Formula	Space group	Case	Theory	Remark	Result
4H-SiC	P63mc	Al on Si's site next to Si on C's site, 4H polytype, charge 0, spin 1/2, on the quasi-cubic site of C and the quasi-cubic site of Si, about C3v symmetry, nucleus: C with 4 Si at 1.87 to 1.89 Å, 5.86 Å from the atom with the most spin, mean of 6 alike	DD-PBE0 on HSE06 geometries	-	isotropic HFCC for ¹³C 2.04 MHz; ¹³C anisotropic hyperfine parameter b (A∥ = a + 2b) 0.56 MHz; Voronoi atomic spin population ρ 0.005 electrons
monoclinic HfO2	P21/c	C on O's site next to interstitial Li, charge 0, spin 1/2, on the O site with 4 Hf at a mean 2.20 Å, about C1 symmetry, nucleus: C with 1 Li at 2.09 Å and 4 Hf at 2.17 to 2.31 Å, part of the defect and with the most spin	PBEsol on HSE06 geometries	-	isotropic HFCC for ¹³C 35.0 MHz; ¹³C anisotropic hyperfine parameter b (A∥ = a + 2b) 53.4 MHz; Voronoi atomic spin population ρ 0.639 electrons
C	Fd-3m	As on C's site next to Be on C's site, charge 0, spin 1/2, about C3v symmetry, nucleus: C with 4 C at 1.53 to 1.54 Å, 6.2 Å from the atom with the most spin, mean of 3 alike	r²SCAN on HSE06 geometries	in a test radical the isotropic part was over 25% off the all-electron value	isotropic HFCC for ¹³C 5.61 MHz; ¹³C anisotropic hyperfine parameter b (A∥ = a + 2b) 1.04 MHz